{"formula": "monoclinic HfO2", "sg": "P21/c", "case": "Ti on Hf's site next to interstitial H, charge 0, spin 1/2, about C1 symmetry, nucleus: Hf with 7 O at 2.04 to 2.24 Å, 3.51 Å from the atom with the most spin", "xc": "PBEsol on HSE06 geometries", "remark": "hardly checked against measurements for such a metal; the isotropic part lacks core polarization", "¹⁷⁷Hf isotropic hyperfine parameter a_iso [MHz]": 6.01, "b(¹⁷⁷Hf) in A∥ = a + 2b [MHz]": 0.14}